When the reaction O-Hf(OEt)3* → O-Hf(OH)(OEt)2* + CH2=CH2 (alkene elimination; following O-H* + Hf(OEt)4 → O-Hf(OEt)3* + EtOH; the grafted Hf is bonded to one O and one OH of the surface) on α-cristobalite SiO2(101) surface with a single-silanol density of 4.9 nm⁻² (1.63 nm² cell) is calculated with r²SCAN+rVV10, the d(O–H) in the product (shorter of the two new bonds) is 0.96 Å and the larger of the two new oxygen–hydrogen bond lengths in the product structure is 0.97 Å.